Calculated properties

Calculations on Ni4Pd(015) (#71) with r²SCAN+rVV10 yield a work function Φ of 4.87 eV.
With r²SCAN+rVV10, we obtain for InSbSn2(012) (#59) a work function Φ of 4.13 eV.
Calculations on the (31-1) surface of Y2Cr2C3 (C2/m) with DFT-r2SCAN yield a work function Φ of 3.17 eV.
With r²SCAN+rVV10, we obtain for InSbSn3(01-15) (#166) a work function Φ of 4.32 eV.